Calculated properties

SiO2 in P1, neutral Li interstitial, 24-atom cell, Si-rich by DFT (PBEsol) -> formation energy E_f 1.08 eV
C5Ta4Zr in No. 166, neutral zirconium vacancy, 40-atom cell, from the pure elements by SevenNet-0 (machine-learned potential) -> formation energy E_f 4.66 eV
GeSi5N8 in Pm, neutral Si-on-N antisite (site 8 of 8), 28-atom cell, from the pure elements by PET-OMat-S (machine-learned potential) -> formation energy E_f 8.18 eV
TaWS2Se2 in P3m1, neutral S interstitial, 24-atom cell, from the pure elements by DFT-LDA (remark: doubtful: it includes the strain energy of another functional's geometry) -> formation energy E_f 0.93 eV